First-principles data

1. NH* + O* -> OH* + N* step on the Rh(100) slab: harmonic transition-state theory on rev-vdW-DF2 (remark: this method missed its lab check on barriers) log10 of the forward rate constant in s⁻¹ (200 °C, per site at unit coverages) 1.7, log10 of the forward rate constant in s⁻¹ (300 °C, per site at unit coverages) 3.5, log10 of the forward rate constant in s⁻¹ (400 °C, per site at unit coverages) 4.8, log10 of the backward rate constant in s⁻¹ (300 °C, per site at unit coverages) 4.9
2. the gas-phase oxygen transfer Rh(hfac)(CO) + N2O → RhO(hfac)(CO) + N2, hfac: hexafluoroacetylacetonate: PBE0-D3(BJ)//ωB97X-D3(BJ) (remark: the same calculation in ωB97M-V missed its lab check on transition metals' reaction enthalpies) reaction enthalpy at 298 K -115.6 kJ/mol